DFT results

perovskite BaTiO3 with 3 Ba replaced by Y and 3 Ti by Al in a supercell of 8 formula units, a single unstressed quasi-random cell by r2SCAN+rVV10 (remark: not checked against measurements) → formation energy relative to 0.625 perovskite BaTiO3 + 0.375 perovskite YAlO3 424.2 meV per formula unit